Simulation summary

With r2SCAN with HSE06 band edges, we obtain for Sn$_{Zn}$ in ordered ZnSe$_{0.25}$S$_{0.75}$ (P-43m) (chemically ordered alloy, elemental reservoirs (Δμ$_i$ = 0 for all species)) (remark: not checked against measurements) a formation energy with Fermi level in mid gap of 2.42 eV and a most stable charge with Fermi level in mid gap of 1 e.